Simulation summary

Q: What does LAK give for a free-standing 2D crystal of BiSbS3 (using the BiSbSe3 cell parameters) (remark: doubtful)?
A: The ionisation energy is 6.52 eV.